Simulation summary

| Formula | Space group | System | Method | Cubic forces at classical thermal displacements percent of harmonic | Four phonon percent of heat carrying phonons scattering | Tunnelling percent of conductivity |
|---|---|---|---|---|---|---|
| bismuth telluride iodide | P3m1, trigonal | T = 300 K | r2SCAN+rVV10 | 20 | 11 | 1 |